SnSi7 in Pmm2
functional: r²SCAN
remark: without LO-TO splitting
highest optical phonon frequency at Γ: 504 1/cm

YMnCo4 in F-43m
functional: SevenNet-0 (machine-learned potential)
remark: without LO-TO splitting
highest optical phonon frequency at Γ: 281 1/cm

SrCuGe2 in R-3m
functional: MACE-MPA-0 (machine-learned potential)
remark: without LO-TO splitting
highest optical phonon frequency at Γ: 178 1/cm

TiIr2In in I4/mmm
functional: PET-OMAD-S (machine-learned potential)
remark: without LO-TO splitting
highest optical phonon frequency at Γ: 242 1/cm

Al3SbS4Se2 in Cm
functional: HSE
remark: without LO-TO splitting
highest optical phonon frequency at Γ: 511 1/cm

ScAg5 in P-62m
functional: GGA-PBEsol
remark: without LO-TO splitting
highest optical phonon frequency at Γ: 212 1/cm

Sr2BaAl in P4mm
functional: r²SCAN
remark: without LO-TO splitting
highest optical phonon frequency at Γ: 174 1/cm

Cd2Zn3S2Te3 in R3m, +2.4% isotropic strain within the (0001) plane
functional: GGA-PBEsol
remark: without LO-TO splitting
highest optical phonon frequency at Γ: 306 1/cm